Simulation summary

| Compound | Symmetry | Theory | Remark | Highest zone-center phonon frequency [cm-1] |
|---|---|---|---|---|
| Al7PAs6 | R3m | PET-MAD-S 1.6 (machine-learned potential) | without LO-TO splitting | 441 |